Within DFT (r2SCAN), Pb2ZrNbO6 in P4/mmm, no. 123 (P = 4 GPa) is found to have a mean atomic volume of 14 Å3/atom.